Computed values

OH-terminated α-cristobalite SiO2(101) with 4.9 single Si-OH groups per nm², gain peak (mostly the O-H stretch of hydrogen-bonded OH bonded to Ge) in the infrared difference spectrum (after less before, reacting groups only, field normal to the surface, 20 cm-1 line width) of the step Ge-O-H* + HfCl4 → Ge-O-HfCl3* + HCl (earlier: GeCl4 binds at O-H and loses Cl as HCl, then H2O replaces the grafted group's Cl with OH, releasing HCl (three times)), cell area 1.6 nm²
functional: r²SCAN+rVV10
remark: such values missed their lab check in r2SCAN+rVV10; the product may have lower forms
harmonic vibrational wavenumber ν̃: 3281 cm^-1